Simulation summary

compound & space group & method & cohesive energy per volume by AFQMC [eV/Å³] \\
\hline
beta-boron trioxide & Cmc2$_1$ & derived from r2SCAN and from AFQMC on cohesion (with the RPA's size correction) & 0.893 \\
CaSiN2 & Cmce & derived from r2SCAN and from AFQMC on cohesion (with the RPA's size correction) & 0.432 \\
hexagonal BeCN$_2$ & P6$_3$cm & derived from r2SCAN and from AFQMC on cohesion (with the RPA's size correction) & 0.712 \\
monoclinic Li$_2$B$_3$O$_4$N & Pm & derived from r2SCAN and from AFQMC on cohesion (with the RPA's size correction) & 0.884 \\